Computed values

Formula, Symmetry, System, Functional, Remark, Result
BaCa, "R3̄m, rhombohedral", "Sr_Ca center, on 1 of 16 sublattice sites", DFT (PBEsol), -, density of electronic states g(E) within roughly 0.4 eV on either side of the Fermi level 1.468 states/eV per atom
Sr2AlPbBi4, Pmma, -, DFT (PBEsol), -, density of electronic states g(E) within roughly 0.4 eV on either side of the Fermi level 0.477 states/eV per atom
WC-type tantalum nitride, -, "Na_Ta center, on 1 of 18 sublattice sites", r²SCAN-L, -, density of electronic states g(E) within roughly 0.4 eV on either side of the Fermi level 0.219 states/eV per atom
Nb₂Co₃Cu, "R3̄m, rhombohedral", -, OFR2, -, density of electronic states g(E) within roughly 0.4 eV on either side of the Fermi level 1.421 states/eV per atom
MnFeSi, "P6̄2m, hexagonal", "Al_Fe center, 11.1% Al-doped", hybrid DFT (HSE06), -, density of electronic states g(E) within roughly 0.4 eV on either side of the Fermi level 0.273 states/eV per atom; spin polarization around the Fermi energy -37.29 %; net spin magnetization integrated over the cell 44.07 μB; largest local magnetic moment (spin contribution) 3.516 μB
Ga₅AlN₅P, "Cm, monoclinic", "C_N center (site 4 of 5), 10% C-doped", DFT (PBEsol), -, density of electronic states g(E) within roughly 0.4 eV on either side of the Fermi level 0.093 states/eV per atom
Ba₂YHfO₆, "Fm3̄m, cubic", "substitutional vanadium on the hafnium site, on 1 of 4 sublattice sites", hybrid DFT (HSE06), doubtful: the cell isn't fully relaxed, density of electronic states g(E) within roughly 0.4 eV on either side of the Fermi level 0.327 states/eV per atom; spin polarization around the Fermi energy -74.81 %; net spin magnetization integrated over the cell 3 μB; largest local magnetic moment (spin contribution) 0.209 μB
Sn₆GeSi₃, "R3m, rhombohedral", -, hybrid DFT (HSE06), doubtful, density of electronic states g(E) within roughly 0.4 eV on either side of the Fermi level 0.075 states/eV per atom
Ca₆As₃O₂, "Fmmm, orthorhombic", "P_As center (8-fold site), on 1 of 9 sublattice sites", DFT (r2SCAN), -, density of electronic states g(E) within roughly 0.4 eV on either side of the Fermi level 0.506 states/eV per atom
AgIn₆Au₅Sn₃, "P1, triclinic", "Ga_In center (site 1 of 6), on 1 of 12 sublattice sites", hybrid DFT (HSE06), -, density of electronic states g(E) within roughly 0.4 eV on either side of the Fermi level 0.301 states/eV per atom
HfTiSe₃Te, "P2₁/m, monoclinic", -, HISS, -, density of electronic states g(E) within roughly 0.4 eV on either side of the Fermi level 0.161 states/eV per atom
dizirconium silicide, "I4/mcm, tetragonal", -, BLYP, -, density of electronic states g(E) within roughly 0.4 eV on either side of the Fermi level 0.608 states/eV per atom
Fe2B3, P63/mmc, "Ni substituting for Fe, 25% Ni", DFT (PBEsol), -, density of electronic states g(E) within roughly 0.4 eV on either side of the Fermi level 0.407 states/eV per atom
covellite copper(II) sulfide, -, -, DFT (PBEsol), -, density of electronic states g(E) within roughly 0.4 eV on either side of the Fermi level 0.330 states/eV per atom
Nb₄Ru, "C2/m, monoclinic", -, HISS, -, density of electronic states g(E) within roughly 0.4 eV on either side of the Fermi level 0.532 states/eV per atom
PtNiAl₃, "P3m1, trigonal", -, hybrid DFT (HSE06), -, density of electronic states g(E) within roughly 0.4 eV on either side of the Fermi level 0.177 states/eV per atom
SrNi₂Si₂N, "I4/mmm, tetragonal", "Ca_Sr center, on 1 of 5 sublattice sites", r²SCAN+SOC, -, density of electronic states g(E) within roughly 0.4 eV on either side of the Fermi level 0.338 states/eV per atom
hR24-tungsten triboride, "R3̄m, rhombohedral", "Al_B center, on 1 of 24 sublattice sites", rMS-RPBEl, -, density of electronic states g(E) within roughly 0.4 eV on either side of the Fermi level 0.106 states/eV per atom
MgSc4C2S, P-6m2, -, r²SCAN+rVV10, -, density of electronic states g(E) within roughly 0.4 eV on either side of the Fermi level 0.458 states/eV per atom
Sr2Zn7In, P-4m2, "neutral Zn vacancy (site 1 of 5), 30-atom cell", DFT (LDA), -, density of electronic states g(E) within roughly 0.4 eV on either side of the Fermi level 0.485 states/eV per atom
Co3Al3Si4, Im-3m, "Sn substituting for Al, 1 in 12", DFT (r2SCAN), -, density of electronic states g(E) within roughly 0.4 eV on either side of the Fermi level 0.279 states/eV per atom
yttrium hexaboride, "Pm3̄m, cubic", "Br_B center, on 1 of 24 sublattice sites", HISS, -, density of electronic states g(E) within roughly 0.4 eV on either side of the Fermi level 0.046 states/eV per atom
MgScIrPt, "P4mm, tetragonal", -, r²SCAN+SOC, -, density of electronic states g(E) within roughly 0.4 eV on either side of the Fermi level 0.224 states/eV per atom
TaMo₃S₇Se, "P3m1, trigonal", "P_Se center, on 1 of 4 sublattice sites", r²SCAN+D3(BJ), -, density of electronic states g(E) within roughly 0.4 eV on either side of the Fermi level 0.276 states/eV per atom
Y₄ScAs₅, "I4/m, tetragonal", "Hf_Sc center, on 1 of 4 sublattice sites", DFT (LDA), -, density of electronic states g(E) within roughly 0.4 eV on either side of the Fermi level 0.142 states/eV per atom
ZrTi₃Mn₂, "P4/mmm, tetragonal", -, r²SCAN+rVV10, -, density of electronic states g(E) within roughly 0.4 eV on either side of the Fermi level 1.063 states/eV per atom
Mo3VS4Te4, Imm2, "neutral S vacancy (next to 2 Mo and 1 V), 24-atom cell", r²SCAN+SOC, -, density of electronic states g(E) within roughly 0.4 eV on either side of the Fermi level 0.236 states/eV per atom
TiTaNb₃C₄, "Cm, monoclinic", -, OFR2, -, density of electronic states g(E) within roughly 0.4 eV on either side of the Fermi level 0.419 states/eV per atom
W3PN2, R32, -, DFT (PBEsol), -, density of electronic states g(E) within roughly 0.4 eV on either side of the Fermi level 0.547 states/eV per atom; modulus of rigidity (Hill average) 52.81 GPa; Young's modulus (Voigt–Reuss–Hill average) 148.8 GPa; highest Gamma-point phonon wavenumber of the calculated cell 518.0 cm⁻¹; Poisson's ratio νH in the Hill approximation 0.409; longitudinal wave speed cL in a polycrystal 4.889 km s⁻¹
MnP-type platinum silicide, -, "Cd_Si center, on 1 of 16 sublattice sites", DFT (r2SCAN), -, density of electronic states g(E) within roughly 0.4 eV on either side of the Fermi level 0.221 states/eV per atom
AuO, "C2/c, monoclinic", -, SOGGA11, -, density of electronic states g(E) within roughly 0.4 eV on either side of the Fermi level 0.226 states/eV per atom
Nb2W2Ge3Si5, Pmm2, "Sb substituting for Ge (site 2 of 3), 1 in 6", rSCAN, -, density of electronic states g(E) within roughly 0.4 eV on either side of the Fermi level 0.260 states/eV per atom